First-principles data

crystal & symmetry & case & functional & remark & result \\
\hline
monoclinic HfO2 & P21/c & Sn on Hf's site next to interstitial Li, charge 0, spin 1/2, about C1 symmetry & r2SCAN on HSE06 geometries & this charge is never the stable one & N↑ − N↓ summed over all Hf atoms 0.09 electrons; N↑ − N↓ summed over all Li atoms 0.02 electrons; N↑ − N↓ summed over all O atoms 0.51 electrons; N↑ − N↓ summed over all Sn atoms 0.38 electrons \\
zircon-type HfSiO$_4$ & - & Zn atom occupying a Hf lattice site, net charge -1, electron spin 1/2, roughly Cs local symmetry & DD-PBE0 on HSE06 geometries & this charge is never the stable one & N↑ − N↓ summed over all Hf atoms -0.01 electrons; N↑ − N↓ summed over all O atoms 1.03 electrons; N↑ − N↓ summed over all Si atoms -0.01 electrons; N↑ − N↓ summed over all Zn atoms 0.00 electrons \\
ordered Hf$_{0.5}$Zr$_{0.5}$O$_2$ & Pc, no. 7 & N atom occupying an O lattice site paired with a Sc atom occupying a Hf lattice site, polar o-phase, (001) planes stacked Hf/Zr/Hf/Zr, q = +3, spin state S = 1/2, O site with a first shell of 2 Hf + 1 Zr at d$_{avg}$ = 2.11 Å, local symmetry ~C1 & PBEsol on HSE06 geometries & - & N↑ − N↓ summed over all Hf atoms 0.01 electrons; N↑ − N↓ summed over all N atoms 0.50 electrons; N↑ − N↓ summed over all O atoms 0.45 electrons; N↑ − N↓ summed over all Sc atoms 0.02 electrons; N↑ − N↓ summed over all Zr atoms 0.02 electrons \\
cubic Y$_2$O$_3$ & - & Hf atom occupying an Y lattice site paired with an O interstitial, charge state 0, total spin 1/2, Y site with CN = 6 (avg. Y–O 2.28 Å), point group ≈ C1 & r2SCAN on HSE06 geometries & this charge is never the stable one & N↑ − N↓ summed over all Hf atoms -0.01 electrons; N↑ − N↓ summed over all O atoms 1.01 electrons; N↑ − N↓ summed over all Y atoms 0.00 electrons \\
alpha-quartz SiO$_2$ & - & Hf atom occupying a Si lattice site paired with a S atom occupying an O lattice site, q = -1, S = 1/2, approximately C1 symmetry & r2SCAN on HSE06 geometries & this charge is never the stable one & N↑ − N↓ summed over all Hf atoms 0.41 electrons; N↑ − N↓ summed over all O atoms 0.26 electrons; N↑ − N↓ summed over all S atoms 0.12 electrons; N↑ − N↓ summed over all Si atoms 0.22 electrons \\